compound  symmetry  system  method  remark  result
SrLa2O4  Fd-3m  temperature: 600  Boltzmann equation in the hybrid HSE06  -  average κ_L at 600 K (HSE06, BTE) 3.80 W/m-K; HSE06-BTE phonon thermal conductivity at 600 K, minimised over all directions 3.80 W/m-K; highest-to-lowest directional ratio of lattice thermal conductivity κ_l at 600 K obtained by solving the BTE with HSE06 1.00; average phonon linewidth-to-frequency ratio at 600 K from the Boltzmann transport equation with HSE06 6.52 %; κ_C/(κ_P + κ_C) at 600 K (phonon BTE, HSE06) 11.59 %
Cu2MgGeTe4  I-42m, tetragonal  temperature: 600  Boltzmann equation in the hybrid HSE06  -  average κ_L at 600 K (HSE06, BTE) 2.45 W/m-K; HSE06-BTE phonon thermal conductivity at 600 K, minimised over all directions 2.16 W/m-K; highest-to-lowest directional ratio of lattice thermal conductivity κ_l at 600 K obtained by solving the BTE with HSE06 1.20; average phonon linewidth-to-frequency ratio at 600 K from the Boltzmann transport equation with HSE06 3.99 %; κ_C/(κ_P + κ_C) at 600 K (phonon BTE, HSE06) 4.60 %
GaGeO3  P-31m, trigonal  temperature: 600  Boltzmann equation in the hybrid HSE06  -  average κ_L at 600 K (HSE06, BTE) 11.33 W/m-K; HSE06-BTE phonon thermal conductivity at 600 K, minimised over all directions 8.80 W/m-K; highest-to-lowest directional ratio of lattice thermal conductivity κ_l at 600 K obtained by solving the BTE with HSE06 1.43; average phonon linewidth-to-frequency ratio at 600 K from the Boltzmann transport equation with HSE06 3.00 %; κ_C/(κ_P + κ_C) at 600 K (phonon BTE, HSE06) 4.00 %
Ba2GeP2  P2_1/c, monoclinic  temperature: 600  Boltzmann equation in the hybrid HSE06  -  average κ_L at 600 K (HSE06, BTE) 0.95 W/m-K; HSE06-BTE phonon thermal conductivity at 600 K, minimised over all directions 0.89 W/m-K; highest-to-lowest directional ratio of lattice thermal conductivity κ_l at 600 K obtained by solving the BTE with HSE06 1.14; average phonon linewidth-to-frequency ratio at 600 K from the Boltzmann transport equation with HSE06 4.16 %; κ_C/(κ_P + κ_C) at 600 K (phonon BTE, HSE06) 17.20 %
ZrSiO4  I41/amd  temperature: 600  Boltzmann equation in the hybrid HSE06  -  average κ_L at 600 K (HSE06, BTE) 10.01 W/m-K; HSE06-BTE phonon thermal conductivity at 600 K, minimised over all directions 9.32 W/m-K; highest-to-lowest directional ratio of lattice thermal conductivity κ_l at 600 K obtained by solving the BTE with HSE06 1.22; average phonon linewidth-to-frequency ratio at 600 K from the Boltzmann transport equation with HSE06 2.00 %; κ_C/(κ_P + κ_C) at 600 K (phonon BTE, HSE06) 6.00 %
Ca3Al2O6  I4/mmm  temperature: 600  Boltzmann equation in the hybrid HSE06  -  average κ_L at 600 K (HSE06, BTE) 3.91 W/m-K; HSE06-BTE phonon thermal conductivity at 600 K, minimised over all directions 2.54 W/m-K; highest-to-lowest directional ratio of lattice thermal conductivity κ_l at 600 K obtained by solving the BTE with HSE06 1.81; average phonon linewidth-to-frequency ratio at 600 K from the Boltzmann transport equation with HSE06 7.30 %; κ_C/(κ_P + κ_C) at 600 K (phonon BTE, HSE06) 28.00 %
orthorhombic vanadium(III) orthophosphate  Cmcm, orthorhombic  temperature: 600  Boltzmann equation in the hybrid HSE06  without scattering by spins  average κ_L at 600 K (HSE06, BTE) 9.78 W/m-K; HSE06-BTE phonon thermal conductivity at 600 K, minimised over all directions 8.78 W/m-K; highest-to-lowest directional ratio of lattice thermal conductivity κ_l at 600 K obtained by solving the BTE with HSE06 1.32
MgZr2O5  Cmcm, orthorhombic  temperature: 600  Boltzmann equation in the hybrid HSE06  -  average κ_L at 600 K (HSE06, BTE) 4.65 W/m-K; HSE06-BTE phonon thermal conductivity at 600 K, minimised over all directions 4.04 W/m-K; highest-to-lowest directional ratio of lattice thermal conductivity κ_l at 600 K obtained by solving the BTE with HSE06 1.25; average phonon linewidth-to-frequency ratio at 600 K from the Boltzmann transport equation with HSE06 6.22 %; κ_C/(κ_P + κ_C) at 600 K (phonon BTE, HSE06) 15.23 %